Compound; Symmetry; System; Method; Result
Cu2GaBSe4; I-4; holes; r2SCAN + spin-orbit coupling; "Seebeck coefficient at 300 K (doping 1e+18 per cm³) 512 μV/K; Seebeck coefficient at 300 K (doping 1e+19 per cm³) 321 μV/K; Seebeck coefficient at 300 K (doping 1e+20 per cm³) 166 μV/K; Seebeck coefficient at 300 K (doping 1e+21 per cm³) 71 μV/K"
trigonal Tl2SnF6; P-3m1; n-type carriers; r2SCAN + spin-orbit coupling; "Seebeck coefficient at 300 K (doping 1e+18 per cm³) -490 μV/K; Seebeck coefficient at 300 K (doping 1e+19 per cm³) -295 μV/K; Seebeck coefficient at 300 K (doping 1e+20 per cm³) -122 μV/K; Seebeck coefficient at 300 K (doping 1e+21 per cm³) -33 μV/K"
Ag2GaAlO4; P-3m1; electrons; r2SCAN + spin-orbit coupling; "Seebeck coefficient at 300 K (doping 1e+18 per cm³) -394 μV/K; Seebeck coefficient at 300 K (doping 1e+19 per cm³) -204 μV/K; Seebeck coefficient at 300 K (doping 1e+20 per cm³) -66 μV/K"
trigonal SrNbVO6; P3; positive charge carriers (holes); r2SCAN + spin-orbit coupling; "Seebeck coefficient at 300 K (doping 1e+18 per cm³) 804 μV/K; Seebeck coefficient at 300 K (doping 1e+19 per cm³) 605 μV/K; Seebeck coefficient at 300 K (doping 1e+20 per cm³) 408 μV/K; Seebeck coefficient at 300 K (doping 1e+21 per cm³) 215 μV/K"